Calculated properties

crystal & symmetry & case & method & remark & result \\
\hline
low-density amorphous InGaZnO$_4$ (4.75 g/cm³) & - & Zn atom (bonded to 4 O; 3.24 Å from the defect) at interstitial H (charge -1; as a hydroxyl; nearest metals Zn at 2.6 Å, In at 2.7 Å, Ga at 2.7 Å, Zn at 2.8 Å and Ga at 2.9 Å) & LAK on r2SCAN geometries & such values missed their lab check; a learned potential made the glass; metals trap two of the electrons, and in HSE06 such forms are almost never as stable as charge +1; includes a lasting rearrangement of the glass & zinc-67 quadrupolar coupling C_Q 30.5 MHz \\
TeOBr⁻ + Br dissociation channel of electron attachment to an isolated TeOBr$_2$ molecule & - & - & CCSD(T)//ωB97X-D3(BJ) & not checked against measurements; a ground state's spin is unsure & thermochemical threshold at 0 K -0.24 eV \\
YAG (Y3Al5O12) & Ia-3d & Ti on Al's site, on the 16a site with 6 O neighbours at a mean 1.92 Å & DD-RSH-CAM & less sure for a partly filled d or f shell; the host's gap may be too wide; this method missed its lab check & (+1/0) thermodynamic transition level above the valence band edge 4.97 eV; (+1/0) thermodynamic transition level below the conduction band edge 3.12 eV \\
pristine rutile SnO$_2$(110) after adsorption of 1.6 HCl/nm² & - & 1.29 nm² surface cell & r2SCAN+rVV10 & from a provisional projection; sensitive to the slab's thickness & bond-averaged Cl-Sn ICOHP for added Cl atoms with Sn coordination number 1 -5.11 eV; avg. Cl-Sn bond order from ICOBI, added Cl on 1 Sn 0.68 \\
β-phase Si$_3$N$_4$(0001) covered by 6.0 OH and 6.0 NH per nm² & - & reaction O-H* + HfCpCl3 → O-Hf(C5H5)Cl2* + HCl (HfCpCl3 = trichloro(cyclopentadienyl)hafnium), 1.50 nm² supercell, gas pressure 10 Pa & transition-state theory on rev-vdW-DF2//r2SCAN+rVV10 & this method missed its lab check on sticking probabilities; includes a surface proton's move; the slab has a lower form & k$_B$ T² d ln k/dT for the reaction from the adsorbed state at 250 °C 0.94 eV; log10 of the rate constant from the adsorbed state in s⁻¹ at 250 °C 4.0 \\
Hf$_{0.5}$Zr$_{0.5}$O$_2$ (Pca2₁) doped with C at 3.12% of the cation sublattice & - & zero external stress, random alloy modelled by one Zr$_{16}$Hf$_{15}$CO$_{64}$ SQS & r2SCAN+rVV10 & - & average Bader charge per C atom 2.36 e; average Bader charge per Hf atom 2.73 e; average Bader charge per Zr atom 2.69 e; average Bader charge per O atom -1.35 e \\
one NH3 molecule on free-standing monolayer h-BN with a six-atom hole (one ring) whose 6 rim atoms each carry one H & - & at the transition state for passing through & HSE06-D3(BJ) on r2SCAN+rVV10 geometries & the gas bonds to the opening on its way, and may stay there; the molecule can also react with the sheet & calculated Γ-point energy gap E$_g$ in a supercell with 72 sheet atoms 5.52 eV \\
α-cristobalite SiO$_2$(101) slab bearing 4.9 single silanols (≡Si-OH) per square nanometer of surface & - & gain peak (mostly the antisymmetric C-H stretch of CH3 bonded to N; the lower in wavenumber of 2 such) in the infrared difference spectrum (after less before, reacting groups only, field normal to the surface, 20 cm-1 line width) of the step O-H* + SiMe2(NMe2)2 → O-SiMe(NMe2)2* + CH4, cell area 1.6 nm² & r2SCAN+rVV10 & such values missed their lab check in r2SCAN+rVV10; the product may have lower forms & vibrational frequency in the harmonic approximation 3037 cm^-1 \\